At the DD-PBE0 on HSE06 geometries level, the Cl_O-Mg_Zr complex in monoclinic ZrO2 [P21/c] (charge -2, spin 1/2, on the O site with 3 Zr at a mean 2.09 Å, about C1 symmetry, nucleus: Zr with 7 O at 2.05 to 2.29 Å, 3.29 Å from the atom with the most spin) (remark: hardly checked against measurements for such a metal; much of the isotropic part may be the PAW potential's error; the isotropic part is numerically unsure by about 3 MHz; the orbital term is left out, and may be large; the isotropic part lacks core polarization) shows a ⁹¹Zr isotropic hyperfine coupling constant of 8.75 MHz.

According to HSE, the Y_Hf-H_i complex in HfZrO4 [Pc] (polar orthorhombic phase, Hf and Zr in alternate (001) planes, charge -1, spin 1/2, about C1 symmetry, nucleus: Zr with 7 O at 2.10 to 2.30 Å and 1 H at 2.57 Å, with the most spin) (remark: hardly checked against measurements for such a metal; this charge is never the stable one; much of the isotropic part may be the PAW potential's error; the isotropic part is numerically unsure by about 3 MHz; the orbital term is left out, and may be large; the isotropic part lacks core polarization) has a ⁹¹Zr isotropic hyperfine coupling constant of 31.5 MHz.